DFT results

With HSE06, we obtain for Cd6MgZnS8 [Pm] (remark: doubtful: it includes the strain energy of another functional's geometry) an enthalpy of mixing ΔH_mix from the R3m end members Cd₃ZnS₄ and Cd₃MgS₄ of 0.070 meV/atom.